Computed values

Crystal, Space group, Functional, Remark, Result
lutetium orthoaluminate, Imma, r²SCAN, has imaginary modes, lowest phonon frequency ω_min (imaginary shown as negative) -131 cm-1; max. phonon frequency 810 cm-1; highest zone-centre LO frequency 810 cm-1
CaBiO(CO3)F, Pcca, r²SCAN, has imaginary modes, lowest phonon frequency ω_min (imaginary shown as negative) -50 cm-1; max. phonon frequency 1541 cm-1; highest zone-centre LO frequency 1539 cm-1
Sb2Te2S, Pnma, r2SCAN+rVV10, has imaginary modes, lowest phonon frequency ω_min (imaginary shown as negative) -25 cm-1; max. phonon frequency 331 cm-1; highest zone-centre LO frequency 331 cm-1
SrCaMnSe3, Cmcm, r2SCAN+rVV10, has imaginary modes, lowest phonon frequency ω_min (imaginary shown as negative) -30 cm-1; max. phonon frequency 268 cm-1; highest zone-centre LO frequency 268 cm-1
Bi3AsTe3, P2_1/m, r2SCAN+rVV10, has imaginary modes, lowest phonon frequency ω_min (imaginary shown as negative) -44 cm-1; max. phonon frequency 159 cm-1; highest zone-centre LO frequency 155 cm-1
Ca4Mg3H14, P-62m, r²SCAN, has imaginary modes, lowest phonon frequency ω_min (imaginary shown as negative) -83 cm-1; max. phonon frequency 1547 cm-1; highest zone-centre LO frequency 1540 cm-1
LaAg2F6, C2/m, r²SCAN, has imaginary modes, lowest phonon frequency ω_min (imaginary shown as negative) -19 cm-1
Sr2SnSbS5, Cmc2_1, r2SCAN+rVV10, has imaginary modes, lowest phonon frequency ω_min (imaginary shown as negative) -125 cm-1; max. phonon frequency 345 cm-1
Cr2V2OF6, Fd-3m, r2SCAN+U, has imaginary modes, lowest phonon frequency ω_min (imaginary shown as negative) -97 cm-1; max. phonon frequency 566 cm-1; highest zone-centre LO frequency 544 cm-1
BaAg2MgF6, P2_1/c, r²SCAN, has imaginary modes, lowest phonon frequency ω_min (imaginary shown as negative) -50 cm-1; max. phonon frequency 525 cm-1; highest zone-centre LO frequency 525 cm-1
CsCu2Cl3, Cmcm, r2SCAN+rVV10, has imaginary modes, lowest phonon frequency ω_min (imaginary shown as negative) -32 cm-1; max. phonon frequency 290 cm-1; highest zone-centre LO frequency 290 cm-1
Ag2AuAsS4, I-4, r²SCAN, has imaginary modes, lowest phonon frequency ω_min (imaginary shown as negative) -40 cm-1